Simulation summary

HfOF$_{2}$ (amorphous), reaction Hf(py)* + pyridine(g) → Hf(py)2* (py = pyridine) at a top Hf atom (originally bonded to 6 F), in-plane supercell area: 1.39 nm2 by rev-vdW-DF2//r2SCAN+rVV10 (remark: not checked against measurements; a state may be metastable; one site of one small amorphous model) => reaction energy of the ligand's uptake -1.43 eV
Ga-Zn-O in the amorphous phase (Ga:Zn at. ratio 5:1), O atom (bonded to 3 Ga; 2.89 Å from the defect) at an O vacancy (charge 0; the missing O was bonded to 3 Ga; nearest metals Ga at 1.4 Å, Ga at 1.6 Å, Ga at 2.6 Å, Ga at 3.3 Å and Ga at 3.3 Å) by LAK on r2SCAN geometries (remark: such values missed their lab check; a learned potential made the glass; includes a lasting rearrangement of the glass) => C_Q (e²qQ/h) of ¹⁷O 5.75 MHz